Simulation summary

[PBEsol] H diffusion along the coincidence interface of Rh(111) with TiN(001), matched at 16:11 surface cells, rotated by 4.3°, TiN strained by 2.4% and -0.8% (remark: the same calculation in r2SCAN missed its lab check; an idealized interface): activation energy for migration of interstitial H along [-101] = 0.36 eV, activation energy for migration of interstitial H along [1-21] = 0.36 eV
[PBEsol] H diffusion along the coherent interface of Rh(111) with Ru(0001), matched at 1:1 surface cells, rotated by 0°, Ru strained by -0.6% and -0.6% (remark: the same calculation in r2SCAN missed its lab check; an idealized interface): activation energy for migration of interstitial H along [-101] = 0.46 eV, activation energy for migration of interstitial H along [1-21] = 0.46 eV
[PBEsol] grain boundary diffusion of H along the Σ5 (210)[001] symmetric tilt grain boundary in fcc Al (remark: the same calculation in r2SCAN missed its lab check): activation energy for migration of interstitial H along [001] = 0.26 eV, activation energy for migration of interstitial H along [1-20] = 0.26 eV